First-principles data

* AsHf4Ir (P4/mcc): PET-OMat-S (machine-learned potential) elastic constant C44 59.12 GPa, Poisson's ratio (Hill average) 0.311, longitudinal speed of sound in a polycrystal 3.892 km/s, transverse speed of sound in a polycrystal 2.039 km/s, elastic Debye temperature 251.3 K
* AlHf2Ni2Sb (I-42d): DFT-HSE06 elastic constant C44 84.17 GPa, Poisson's ratio (Hill average) 0.239, longitudinal speed of sound in a polycrystal 5.148 km/s, transverse speed of sound in a polycrystal 3.015 km/s, elastic Debye temperature 381.0 K
* IrV3Zr2 (R-3m): PET-MAD-S 1.6 (machine-learned potential) elastic constant C44 66.00 GPa, Poisson's ratio (Hill average) 0.321, longitudinal speed of sound in a polycrystal 4.894 km/s, transverse speed of sound in a polycrystal 2.512 km/s, elastic Debye temperature 327.8 K
* B2C2HfSr (P-3m1): PET-MAD-S 1.6 (machine-learned potential) elastic constant C44 158.9 GPa, Poisson's ratio (Hill average) 0.163, longitudinal speed of sound in a polycrystal 7.138 km/s, transverse speed of sound in a polycrystal 4.528 km/s, elastic Debye temperature 679.2 K
* AuBa2ClO2 (R-3m): DFT-HSE06 elastic constant C44 12.50 GPa, Poisson's ratio (Hill average) 0.347, longitudinal speed of sound in a polycrystal 3.359 km/s, transverse speed of sound in a polycrystal 1.624 km/s, elastic Debye temperature 183.3 K
* RhSn2 (Fm-3m): DFT-PBEsol elastic constant C44 31.96 GPa, Poisson's ratio (Hill average) 0.365, longitudinal speed of sound in a polycrystal 4.229 km/s, transverse speed of sound in a polycrystal 1.949 km/s, elastic Debye temperature 236.9 K
* Ba2Au (I4/mcm): PET-MAD-S 1.6 (machine-learned potential) elastic constant C44 8.90 GPa, Poisson's ratio (Hill average) 0.295, longitudinal speed of sound in a polycrystal 2.499 km/s, transverse speed of sound in a polycrystal 1.348 km/s, elastic Debye temperature 130.2 K
* As2PtRb4 (R-3m): PET-OMat-S (machine-learned potential) elastic constant C44 4.47 GPa, Poisson's ratio (Hill average) 0.308, longitudinal speed of sound in a polycrystal 2.358 km/s, transverse speed of sound in a polycrystal 1.241 km/s, elastic Debye temperature 119.5 K
* NbNi2Al5 (I4/mmm): MACE-MPA-0 (machine-learned potential) elastic constant C44 110.5 GPa, Poisson's ratio (Hill average) 0.243, longitudinal speed of sound in a polycrystal 7.270 km/s, transverse speed of sound in a polycrystal 4.237 km/s, elastic Debye temperature 582.8 K
* Ca5SrZn4 (P4/mmm): PET-OMat-S (machine-learned potential) elastic constant C44 16.90 GPa, Poisson's ratio (Hill average) 0.221, longitudinal speed of sound in a polycrystal 3.852 km/s, transverse speed of sound in a polycrystal 2.305 km/s, elastic Debye temperature 246.2 K
* CoAl6Ge2 (P-62m): PET-OMat-S (machine-learned potential) elastic constant C44 22.55 GPa, Poisson's ratio (Hill average) 0.392, longitudinal speed of sound in a polycrystal 4.907 km/s, transverse speed of sound in a polycrystal 2.069 km/s, elastic Debye temperature 275.6 K
* BaLa4 (I4/mmm): PET-OMat-S (machine-learned potential) elastic constant C44 13.36 GPa, Poisson's ratio (Hill average) 0.252, longitudinal speed of sound in a polycrystal 2.386 km/s, transverse speed of sound in a polycrystal 1.374 km/s, elastic Debye temperature 132.2 K
* InSbTe2 (R3m): PET-OMat-S (machine-learned potential) elastic constant C44 13.93 GPa, Poisson's ratio (Hill average) 0.245, longitudinal speed of sound in a polycrystal 2.350 km/s, transverse speed of sound in a polycrystal 1.365 km/s, elastic Debye temperature 139.5 K
* Ir3La8 (R-3): MACE-MPA-0 (machine-learned potential) elastic constant C44 13.33 GPa, Poisson's ratio (Hill average) 0.347, longitudinal speed of sound in a polycrystal 2.280 km/s, transverse speed of sound in a polycrystal 1.104 km/s, elastic Debye temperature 115.2 K
* As2Cd2CsRb (P4mm): MACE-MPA-0 (machine-learned potential) elastic constant C44 9.06 GPa, Poisson's ratio (Hill average) 0.251, longitudinal speed of sound in a polycrystal 2.489 km/s, transverse speed of sound in a polycrystal 1.435 km/s, elastic Debye temperature 148.0 K
* AgCuIn2Te4 (I-42m): DFT-PBEsol elastic constant C44 23.75 GPa, highest zone-centre vibration of the computed cell 175.9 cm⁻¹, Poisson's ratio (Hill average) 0.340, longitudinal speed of sound in a polycrystal 3.412 km/s, transverse speed of sound in a polycrystal 1.678 km/s, elastic Debye temperature 178.1 K